Compound & Space group & System & Method & Remark & Result & measured \\
\hline
Cl on O's site in a stack of amorphous SiO2 between W(110) electrodes with 1.8 more O per nm² & - & 2.2 Å from the electrode's outer plane at interface 1, at a site bonded to 1 Si + 2 W, 8.8×10¹³ per cm² & HSE06 & one site in one model; the defect moves or rebonds away from this site & Bader electrons gained by the electrode from the defect -0.15; chlorine Bader charge -0.61 e & - \\
gas-phase dissociation Sc(OMe)3 → Sc(OMe)2 + OCH3 & - & - & r²SCAN-D4//ωB97X-D3(BJ) & not checked against measurements & BDE(0 K) 4.68 eV & - \\
a-In–Ga–Zn–O with cation ratio In:Ga:Zn = 10:1:1 & - & O atom (bonded to 3 In and 1 Zn; 3.58 Å from the defect) at an O vacancy (charge 0; the missing O was bonded to 2 In and 1 Ga; nearest metals In at 1.7 Å, In at 1.8 Å, Ga at 2.2 Å, In at 3.6 Å and Zn at 3.8 Å) & LAK on r²SCAN geometries & such values missed their lab check; a learned potential made the glass; it may ionize in a larger cell & ¹⁷O quadrupole coupling constant (C_Q) 3.59 MHz & - \\
Ni$_2$ScAl & Fm$\bar{3}$m, No. 225 & - & RPBE & - & unit cell dimension a 6.1165 Å & a = 5.99 Å (MnCu2Al type) \\
CaF2-type CoSi$_2$ & - & H$_\text{i}$ migration, path: the lowest for long-range travel & r²SCAN & not checked against measurements & lowest eigenvalue of the saddle-point elastic dipole tensor relative to the orientation-averaged ground state (positive for lattice expansion) -5.0 eV; ΔP$_2$ (ΔP$_1$ ≤ ΔP$_2$ ≤ ΔP$_3$), principal values of the saddle-point elastic dipole minus the orientation-averaged ground-state dipole, positive = expansive 1.6 eV; maximum eigenvalue of the elastic dipole difference P$_{saddle}$ − ⟨P$_{gs}$⟩, with ⟨ ⟩ the average over orientations (positive = expansive) 7.8 eV & - \\
a-In–Ga–Zn–O with cation ratio In:Ga:Zn = 3:1:2 & - & H atom (neighbours Zn at 1.78 Å (which has 4 O), In at 1.96 Å (5 O), In at 2.10 Å (5 O); nearest O at 2.61 and 2.68 Å) at an O vacancy holding one H (charge +1; as H on metal; the missing O was bonded to 2 In, 1 Ga and 1 Zn; nearest metals Zn at 1.8 Å, In at 2.0 Å, In at 2.1 Å, Ga at 2.8 Å and Ga at 3.5 Å) & r²SCAN & such values missed their lab check, which had only other elements; a learned potential made the glass; the sign means little, as η is near 1 & ²H quadrupolar coupling constant (C_Q) 0.039 MHz; electric field gradient asymmetry parameter 1 & - \\
a-In–Ga–Zn–O with cation ratio In:Ga:Zn = 1:3:2 & - & Ga atom (neighbours O at 1.77, 1.80 and 1.81 Å; nearest metal Ga at 2.83 Å; 2.32 Å from the defect) at an O vacancy (charge +2; the missing O was bonded to 2 Ga and 1 Zn; nearest metals Ga at 2.3 Å, Zn at 2.7 Å, Ga at 3.2 Å, Ga at 3.4 Å and Zn at 3.5 Å) & LAK on r²SCAN geometries & such values missed their lab check; a learned potential made the glass & ⁷¹Ga NMR quadrupolar coupling parameter C_Q 63.5 MHz; electric field gradient asymmetry parameter 0.21 & - \\
reaction Al(CH3CH(CH2)CH3)2(Me-amd)* → Al(CH3CH(CH2)CH3)2* + Me-amd* on Al-terminated RuAl(100) & - & Me-amd: N,N'-dimethylacetamidinate & RPBE//rev-vdW-DF2 & this method puts whole depositions too far uphill & reaction energy for separately adsorbed reactants and products -0.55 eV & - \\
diamond (C) & - & Be$_\text{C}$ center, total spin moment of 2 μB in the 0 charge state and 1 μB in the -1 charge state & HSE06 + one-dimensional multiphonon theory & the spin is unsure; the carrier changes its orbital on the way; from an extrapolated curve; other routes probably dominate; such values missed their lab check badly, and real capture can be far faster & σ$_p$(T = 300 K) for direct multiphonon capture of a hole at a defect of charge -1 1.2e-15 cm²; σ$_p$(T = 150 K) for direct multiphonon capture of a hole at a defect of charge -1 2.2e-15 cm²; σ$_p$(T = 450 K) for direct multiphonon capture of a hole at a defect of charge -1 9e-16 cm²; direct multiphonon hole capture coefficient at 300 K for the defect in charge state -1 1.7e-08 cm³/s; E$_a$ of the hole-capture cross-section σ$_p$(T) around 300 K (initial charge state q = -1) -0.02 eV & - \\
CH$_3$CH(C)NC(CH$_3$)O(ads) on Co(0001) & - & - & rev-vdW-DF2 & - & shortest C-Co distance (adsorbate C, surface Co) 1.81 Å; shortest N-Co distance (adsorbate N, surface Co) 1.94 Å; shortest O-Co distance (adsorbate O, surface Co) 1.97 Å; longest C–C bond in the adsorbed species 1.52 Å; max. C-N bond length (adsorbate) 1.47 Å; C–O bond distance in the adsorbate 1.29 Å & - \\
NH$_2$ + O → NH + OH reaction with all species adsorbed on Al/Ir-terminated IrAl(110) & - & - & rev-vdW-DF2 & this method missed its lab check & reaction barrier referenced to the separately adsorbed reactants 0.99 eV & - \\
β-MgPd3 & Pm-3m & - & r²SCAN & - & unit cell dimension a 3.931 Å & - \\
gas-phase reaction of RhH(CO)$_3$ with SiH$_2$Cl$_2$ giving the oxidative-addition product RhH(SiH$_2$Cl)Cl(CO)$_3$ & - & - & transition-state theory with Eckart tunneling on ωB97M-V//ωB97X-D3(BJ) & this method missed its lab check on rates; may be far slower at low pressure & common logarithm of the limiting high-pressure reaction probability per collision at 100 °C -14.2; common logarithm of the limiting high-pressure reaction probability per collision at 200 °C -12.4; common logarithm of the limiting high-pressure reaction probability per collision at 300 °C -11.3; common logarithm of the limiting high-pressure reaction probability per collision at 400 °C -10.5 & - \\
Lu$_3$Ni$_8$Al & P6$_3$/mmc, No. 194 & r2SCAN lattice parameters and atomic positions & HSE06 & - & Sharvin conductance per unit area through the (0001) plane 0.502 ×10¹⁵ S/m²; Sharvin conductance per unit area through the (10$\bar{1}$0) plane 0.322 ×10¹⁵ S/m²; Sharvin conductance per unit area through the (11$\bar{2}$0) plane 0.326 ×10¹⁵ S/m²; Sharvin conductance per unit area through the (10$\bar{1}$1) plane 0.350 ×10¹⁵ S/m² & - \\
loss of one H atom from adsorbed CH$_3$C(C)CC(CH)CH$_2$ to the Ru(10$\bar{1}$5) surface, leaving CH$_2$C(C)CC(CH)CH$_2$* and H* & - & - & r²SCAN+rVV10//rev-vdW-DF2 & the same calculation in rev-vdW-DF2 missed its lab check & barrier height from the adsorbed reactant to the transition state 0.39 eV & - \\
am-InGaZnO$_4$ & - & O atom (bonded to 3 In; 3.10 Å from the defect) at an O vacancy holding one H (charge -1; as H on metal; the missing O was bonded to 3 In and 1 Zn; nearest metals In at 2.1 Å, Zn at 2.3 Å, In at 2.5 Å, In at 2.8 Å and Ga at 3.0 Å) & r²SCAN & such values missed their lab check; a learned potential made the glass; it may ionize in a larger cell; metals trap two of the electrons, and in HSE06 such forms are almost never as stable as charge +1; includes a lasting rearrangement of the glass & ¹⁷O quadrupole coupling constant (C_Q) 6.19 MHz; electric field gradient asymmetry parameter 0.14 & - \\
gas-phase ion-pair formation e⁻ + ZnEt(SiMe3) → Zn(SiMe3)⁺ + C2H5⁻ + e⁻ & - & - & ωB97M-V//ωB97X-D3(BJ) & not checked against measurements & E$_{th}$ (thermochemical, 0 K) 8.82 eV & - \\
wurtzite Al$_{0.67}$Sc$_{0.33}$N alloyed with Ti at 8.33% of the metal sites and C at 8.33% of the non-metal sites & - & stress-free, Al$_{28}$Sc$_{16}$Ti$_4$C$_4$N$_{44}$ SQS supercell, one configuration & HSE06 & this method missed its lab check & theoretical band gap (counting any defect levels) 3.43 eV & - \\
gas-phase dissociation SiF4(NHMe2) → SiF4 + HNMe2 & - & - & r²SCAN-D4//ωB97X-D3(BJ) & not checked against measurements & BDE(0 K) 0.57 eV & - \\
gaseous IrCl3(OH) & - & name: trichloro(hydroxo)iridium & B2GP-PLYP-D3(BJ)//ωB97X-D3(BJ) & - & electronic spin-state splitting E$_{doublet}$ − E$_{quartet}$ 0.17 eV & - \\
a-HfO$_2$/a-InGa$_3$Zn$_2$O$_8$ stack & - & Hf atom (bonded to 7 O at 2.03 to 2.28 Å; 0.2 Å into the amorphous HfO2 from the interface) in a stack & HSE06 & one small model of the interface & IAO partial charge on Hf in the ground state 1.48 e & - \\
wurtzite AlN(0001) film sandwiched between N-terminated HfN(111) electrodes under short-circuit conditions & - & 8 cation layers thick, rock-salt HfN strained to match the film, abrupt interfaces, single domain & self-consistent HSE06 on r²SCAN+rVV10 geometries & the same calculation in HSE06 missed its lab check; a hybrid is unreliable in the metal & E$_C$ − E$_F$ at the interface that the polarisation points away from 1.11 eV; n-type SBH (polarization into the interface) 2.79 eV; φ$_{Bp}$ at the interface where P points from the electrode into the film 4.60 eV; p-type SBH (polarization into the interface) 2.92 eV & - \\
180° domain wall on (10$\bar{1}$0) in R3c LiTaO$_3$ & - & 180° X wall, ε$_{xx}$ = ε$_{yy}$ = -2%, z ∥ polar axis & r²SCAN & not checked against measurements & domain wall formation energy (DWE) 107.1 mJ/m²; domain-wall motion barrier per unit wall area 21.6 mJ/m²; polarisation change across the domain wall 131.5 μC/cm² & - \\
OSG network (SiCOH) of composition Si$_{32}$C$_{16}$O$_{48}$H$_{32}$ whose bridging units are 25% CH$_2$ & - & one CO molecule, passing through a ring of 7 Si and 7 O at one periodic cell's bottleneck, centred 2.46 Å from the nearest atom of the undisturbed structure, closest contact 2.69 Å between C of the gas and O of the glass & rev-vdW-DF2 on r²SCAN+rVV10 geometries & not checked against measurements; the glass is a bond-switching model & bottleneck energy of the easiest permeation path through the glass, relative to the permeant in vacuum 0.48 eV; migration energy E$_m$ (deepest site to the peak of the lowest-barrier path across the glass) 0.75 eV & - \\
β-Si$_3$N$_4$(0001) with mixed OH/NH termination (6.0 and 6.0 groups per nm², respectively) & - & bis(cyclopentadienyl)ruthenium adsorbed, lateral cell area: 1.50 nm² & rev-vdW-DF2//r²SCAN+rVV10 & not checked against measurements; the slab has a lower form & molecular adsorption energy, E(surface + molecule) − E(surface) − E(molecule) -0.55 eV & - \\
BH$_3$ adsorbed on Mo(110) with an F precoverage of 10.7 nm⁻² & - & simulation cell of 1.12 nm² in the surface plane & optB88-vdW//rev-vdW-DF2 & the same calculation in rev-vdW-DF2 missed its lab check on clean surfaces; the layer rearranges into a higher form than its reference, and a lower one may exist; the layer has a lower arrangement that the search missed & binding energy to the surface (negative if bound) -2.34 eV; weakening of adsorption relative to the clean surface (positive if weaker) 0.47 eV & - \\
3-atom tungsten nucleus on the surface of monolayer MoSe$_2$ & - & most favorable lying-down configuration & r²SCAN+rVV10 & the flat form isn't level & shortest W-W bond length in the cluster 2.20 Å; nearest-neighbour distance to surface Se 2.47 Å; overall charge state of the cluster from Bader charge analysis 1.03 e; m$_s$ of the cluster (Hirshfeld, net) 0.1 μ_B; E$_{adh}$ (vs. isolated cluster at its as-adsorbed geometry, positive if bound) 3.32 eV & - \\
baddeleyite-type HfO$_2$ & - & B$_\text{i}$ center, spin-polarized, total moment 0 μB at charge state +3 and 1 μB at charge state +2, not the lowest-energy structure but a metastable one at charge state +2 & DD-r²SCAN & one charge is never the lowest (negative U); from an extrapolated curve; such values missed their lab check & lattice relaxation energy in charge state +2, starting from the relaxed structure of charge state +3 1.02 eV; S (q = +2, from the q = +3 geometry) 31 & - \\
V_O + NH complex near the a-HfO$_2$/a-InGaZn$_4$O$_7$ interface & - & within non-crystalline HfO$_2$, 0.2 Å from interface no. 1 & HSE06 & one site in one model; the defect moves or rebonds away from this site; a lower structure may be missing; not checked against measurements & binding energy relative to an isolated NH radical (positive if bound) with the Fermi level at the conduction band minimum of amorphous InGaZn$_4$O$_7$ 2.08 eV & - \\
α-cristobalite SiO2(101) with 4.9 single silanols per nm² & - & surface O atom (bonded to H and Si, and to Hf of the adsorbate; level with the adsorbate-free surface's top heavy atom) beside the adsorbed product of the step O-HfBr3* + H2O → O-HfBr2(OH)* + HBr (earlier: HfBr4 binds at O-H and loses Br as HBr), coverage 0.61 per nm² & r²SCAN ΔSCF on r²SCAN+rVV10 geometries & its lab check passed, but had no case like this; the product may have lower forms & O 1s core-level binding energy (CLBE, from the surface's pre-adsorption vacuum level, aligned to one measured peak) 539.18 eV; O 1s binding energy shift relative to the substrate peak 1.21 eV; initial-state O 1s chemical shift referenced to the substrate signal 0.97 eV; O 1s final-state shift vs. the substrate line 0.24 eV & - \\
CH$_3$C(CH$_2$)CH$_2$* + O* -> CH$_3$C(CH)CH$_2$* + OH* on W (110) & - & - & harmonic transition-state theory on rev-vdW-DF2 & this method missed its lab check on barriers & log10 of the forward rate coefficient in s⁻¹ per surface site at 200 °C, for unit coverages of the reactants -0.7; log10 of the forward rate coefficient in s⁻¹ per surface site at 300 °C, for unit coverages of the reactants 1.8; log10 of the forward rate coefficient in s⁻¹ per surface site at 400 °C, for unit coverages of the reactants 3.5; log10 of the reverse rate constant in s⁻¹ at 300 °C, per site at unit coverages 8.7 & - \\
Rh & Fm$\bar{3}$m, No. 225 & hop of a single Zn impurity into an adjacent Rh vacancy, d = 2.69 Å, Δ(x, y, z) = (0, 0.5, 0.5) in fractional coordinates & RPBE + a wind-force scattering model & the same calculation in r2SCAN missed its lab check; its sign is often wrong in transition metals & wind effective charge–resistivity product K for current along the hop direction (negative if the atom is pushed with the electrons) 31 μΩ cm & - \\